Calculated properties

FePdNi3 (No. 2) was studied in EAM (force field), where its volume equals 12 Å³/atom.

Within MACE-MPA-0 (machine-learned potential), Ba2CaSnTe4 (No. 10) is found to have a volume of 38 Å³/atom.

YBiO4 (No. 13) was studied in SevenNet-0+D3(BJ) (machine-learned potential), where its volume equals 13 Å³/atom.

Within DFT-PBEsol, Ti2NbC2N (No. 107) is found to have a volume of 10 Å³/atom.

Hf2ZrC2N (No. 164) was studied in DFT-PBEsol, where its volume equals 12 Å³/atom.

Within DFT (r2SCAN), Ca2RuCuO6 (R3) (remark: doubtful) is found to have a volume of 11 Å³/atom.

Within MACE-MPA-0 (machine-learned potential), Ta3TiRu4Ni4Pt4 (No. 71) is found to have a volume of 14 Å³/atom.

Within DFT-PBEsol, CrRh3 (Pm-3m) is found to have a volume of 13 Å³/atom.

Within r2SCAN+D3(BJ)-ATM, Rh2AgSn2 (No. 127) is found to have a volume of 17 Å³/atom.

Within MACE-MPA-0 (machine-learned potential), Sc3Te4 (C2/m) is found to have a volume of 29 Å³/atom.

Within r2SCAN+rVV10, ScTi2NbC4 (Imma) is found to have a volume of 11 Å³/atom.

BaCuBiAs (No. 129) was studied in SevenNet-0 (machine-learned potential), where its volume equals 28 Å³/atom.